First-principles data

When rhombohedral V2TaB6 (R-3m) is calculated with rev-vdW-DF2 (remark: doubtful: it includes the strain energy of another functional's geometry), the energy of mixing from TaB2 and VB2 in the P6/mmm structure is 15.81 meV/atom.